Simulation summary

crystal; space group; system; theory; cell volume per atom [Å3/atom]
Nb1 O8 Ti2 W1; Cm, no. 8; -; r2SCAN; 12.4
β-indium(II) selenide; P63/mmc, no. 194; ε_biax = +0.8% in the (0001) plane; PBE+D3(BJ); 29.8
Nb1 Se4 W1; P-3m1, no. 164; -; r2SCAN+D3(BJ); 21.3
Ge2 Sn1 Te3; P4/mmm, no. 123; at p = 8 GPa; r2SCAN; 25.2
ordered YGa1.5Al0.5N3; Cm, no. 8; -; r2SCAN; 13.1
TaMoSi2; R-3m; -; PBE; 16.4
Sn1 Te4 Zr1; P2/m, no. 10; -; PBE+D3(BJ); 30.5
ordered W0.5Mo0.5Se2; P-6m2, no. 187; ε_biax = +3% in the (0001) plane; LDA; 20.4
Al1 Ga2 In3 N6; P3m1, no. 156; uniaxial [0001] strain of -0.5%; PET-MAD-S 1.6+D3(BJ) (machine-learned potential); 13.1
Mo1 Se9 W2; P-3m1, no. 164; -; AM05; 29.9
ordered Sb2Se0.75Te0.25; P3m1, no. 156; ε_biax = -3.6% in the (0001) plane; r2SCAN; 29.4
Ca1 O4 Zn3; Fmm2, no. 42; I-4 ordered phase; RPBE; 14.0